1. ordered ZnS0.5Se0.25Te0.25 (Pm, no. 6), biaxially strained by -0.8% in the (001) plane: PBEsol computed E_g (direct) 0.632 eV
2. SnO2 (Pbca, no. 61): HSE06 computed E_g (direct) 3.022 eV [expt.: SnO2 (P42/mnm): band gap = 3.6 eV (n-type)]
3. ScGe2SbTe5 (P3m1, no. 156), under 2 GPa: LDA computed E_g (direct) 0.378 eV
4. C6H8Cl4Hg2N2 (P-1): rVV10 computed E_g (direct) 2.586 eV
5. Zn3S2Te (P63mc, no. 186): PBEsol computed E_g (direct) 0.254 eV
6. β-GeTe, under 2 GPa: HSE06 (remark: doubtful) computed E_g (direct) 0.291 eV
7. C8H7BrO2 (P-1, no. 2), under 6 GPa: HSE06+D3(BJ) computed E_g (direct) 2.998 eV
8. CaNiO3 (P63mc, no. 186): AM05 computed E_g (direct) 1.345 eV
9. Mg2AlBiO6 (R3, no. 146), under biaxial strain of +1.6% in the (0001) plane, other dimensions fixed: HSE06 computed E_g (direct) 3.138 eV, strain energy 6.902 meV per atom, half-trace of the in-plane stress tensor (compression negative) 6.664 GPa
10. NaCuSe (P63/mmc): PBEsol (remark: doubtful: the gap is so narrow that the bands may be crossed or inverted) computed E_g (direct) 0.018 eV
11. Sn2SSe3 (Pmn21): B1WC computed E_g (direct) 1.435 eV
12. Ca2SnSiP4 (I-4), on the lattice of Cd2SnSiP4: r2SCAN computed E_g (direct) 1.883 eV